Ta$_2$Te [P4/nmm], nanosheet, 2 layers
functional: r²SCAN
work function: 3.8 eV

AlB2-type vanadium diboride [P6/mmm], (11$\bar{2}$0) surface plane, 9.0 Å film
functional: optB86b-vdW
work function: 5.4 eV
observed: VB2 (P6/mmm): work function 3.88 eV (probably effective work function, thermionic emission)

Ge$_2$Ru, film, in (111) orientation,, about 14 Å thick, with Si for the outermost Ge
functional: LDA
work function: 5.0 eV

Ga2AuBi3 [P6/mmm], (11-20) surface, 8.2 Å film
functional: PBE+D3(BJ)
work function: 4.0 eV

C$_3$Nb$_4$Ta$_2$ [C2/m], (110) surface plane, 9.2 Å film
functional: AM05
work function: 2.8 eV

Ti$_2$Zr [P$\bar{6}$m2], (11$\bar{2}$0) surface plane, 4.7 Å film
functional: PBEsol
work function: 3.7 eV

CoMnP [Pnma], (010) surface plane, 3.4 Å film
functional: PBEsol
work function: 4.6 eV

WGeSi [Cmmm], (010) surface, 12.1 Å film
functional: r²SCAN
work function: 4.4 eV

MnSb$_4$ [C2/m], (110) surface plane, 11.8 Å film
functional: PBE
work function: 4.6 eV

Al$_5$CoNi$_4$ [P4/mmm], (110) surface plane, 8.0 Å film
functional: r²SCAN
work function: 4.8 eV

MnP-type PdSi [Pnma], (001) surface, 15.2 Å film
functional: PBEsol
work function: 4.7 eV

Fe$_2$SSe [P4mm], nanosheet, 2 layers
functional: rev-vdW-DF2
remark: doubtful
work function: 4.6 eV

Zr2BC [R-3m], (10-10) surface, 4.8 Å film
functional: WC
work function: 3.5 eV

Fe$_3$Mn$_2$ [Fmmm], (010) surface plane, 3.9 Å film
functional: optB88-vdW
remark: doubtful
work function: 4.8 eV

hcp titanium, (11$\bar{2}$0) surface plane, 10.3 Å film
functional: PBE
work function: 3.2 eV
observed: Ti (P63/mmc): work function 4.16 eV (mean of literature values)

titanium monosilicide [Cmmm], (100) surface plane, 7.2 Å film
functional: PBE
work function: 3.9 eV